According to HSE06, manganese substituting for silicon (Mn$_{\mathrm{Si}}$) in 4H-silicon carbide (4H polytype, charge 0, spin 3/2, on the hexagonal site of Si, about C3v symmetry, nucleus: C with 4 Si at 1.88 to 1.89 Å, 4.77 Å from the atom with the most spin, mean of 3 alike) (remark: may be spin-contaminated) has an isotropic ¹³C hyperfine coupling a of 1.84 MHz, an axial ¹³C hyperfine coupling b (A∥ = a + 2b) of 0.20 MHz, a net spin on the atom (in its Voronoi cell) of 0.001 electrons and a net s spin on the atom (in its PAW sphere) of 0.001 electrons.